{"formula": "Nb1 Si12 Ta2 Ti2 V1", "sg": "C2, #5", "xc": "PET-MAD-S 1.6 (machine-learned potential)", "transverse wave speed c_T in a polycrystalline solid [km s⁻¹]": 4.658, "elastic Debye temperature θ_D [K]": 634.8}
{"formula": "Al1 Cu2 In1 O16 W4", "sg": "C2, #5", "xc": "PET-MAD-S 1.6 (machine-learned potential)", "transverse wave speed c_T in a polycrystalline solid [km s⁻¹]": 2.565, "elastic Debye temperature θ_D [K]": 383.5}
{"formula": "Cd4 Hg1 Te6 Zn1", "sg": "Pm, #6", "xc": "PET-OMAD-S (machine-learned potential)", "transverse wave speed c_T in a polycrystalline solid [km s⁻¹]": 1.526, "elastic Debye temperature θ_D [K]": 158.7}
{"formula": "Ga2 Se1 Te3 Tl2", "sg": "Fmm2, #42", "xc": "DFT (PBEsol)", "transverse wave speed c_T in a polycrystalline solid [km s⁻¹]": 1.464, "elastic Debye temperature θ_D [K]": 158.7}
{"formula": "Al1 As3 Ga5 P3", "sg": "Pm, #6", "xc": "DFT (PBEsol)", "transverse wave speed c_T in a polycrystalline solid [km s⁻¹]": 3.233, "elastic Debye temperature θ_D [K]": 384.9}
{"formula": "Ba4 Se3 Te1", "sg": "Pm-3m, #221", "xc": "MACE-MPA-0+D3(BJ) (machine-learned potential)", "transverse wave speed c_T in a polycrystalline solid [km s⁻¹]": 2.161, "elastic Debye temperature θ_D [K]": 213.2}
{"formula": "As1 Co4 Sb3 Ti4", "sg": "P-43m, #215", "xc": "DFT (PBEsol)", "transverse wave speed c_T in a polycrystalline solid [km s⁻¹]": 3.354, "elastic Debye temperature θ_D [K]": 442.6}
{"formula": "YScAlN3", "sg": "P2/m", "xc": "DFT (PBEsol)", "transverse wave speed c_T in a polycrystalline solid [km s⁻¹]": 4.990, "elastic Debye temperature θ_D [K]": 734.6}
{"formula": "P2 S2 Se1 Y4", "sg": "P-42m, #111", "xc": "PET-MAD-S 1.6 (machine-learned potential)", "transverse wave speed c_T in a polycrystalline solid [km s⁻¹]": 1.671, "elastic Debye temperature θ_D [K]": 180.9}
{"formula": "Hg2 S1 Te2 Zn1", "sg": "Cm, #8", "xc": "Stillinger-Weber (force field)", "transverse wave speed c_T in a polycrystalline solid [km s⁻¹]": 1.587, "elastic Debye temperature θ_D [K]": 173.5}
{"formula": "As3 Cd2 P1", "sg": "C2, #5", "xc": "PET-OMAD-S (machine-learned potential)", "transverse wave speed c_T in a polycrystalline solid [km s⁻¹]": 1.939, "elastic Debye temperature θ_D [K]": 223.4}
{"formula": "Ag1 Fe3", "sg": "Pm-3m, #221", "xc": "MACE-MPA-0 (machine-learned potential)", "transverse wave speed c_T in a polycrystalline solid [km s⁻¹]": 2.429, "elastic Debye temperature θ_D [K]": 341.8}
{"formula": "Al5GaN4P2", "sg": "P31m", "xc": "DFT (PBEsol)", "transverse wave speed c_T in a polycrystalline solid [km s⁻¹]": 4.721, "elastic Debye temperature θ_D [K]": 658.3}
{"formula": "Co4 Cu5 Ni1 Pt2", "sg": "Pmm2, #25", "xc": "EAM (force field)", "transverse wave speed c_T in a polycrystalline solid [km s⁻¹]": 2.162, "elastic Debye temperature θ_D [K]": 318.9}
{"formula": "Ge1 Si7", "sg": "P-43m, #215", "xc": "r2SCAN meta-GGA", "transverse wave speed c_T in a polycrystalline solid [km s⁻¹]": 4.963, "elastic Debye temperature θ_D [K]": 597.2}
{"formula": "Al1 As2 Ga1 In2 P2", "sg": "Pmm2, #25", "xc": "DFT (PBE)", "transverse wave speed c_T in a polycrystalline solid [km s⁻¹]": 2.793, "elastic Debye temperature θ_D [K]": 316.5}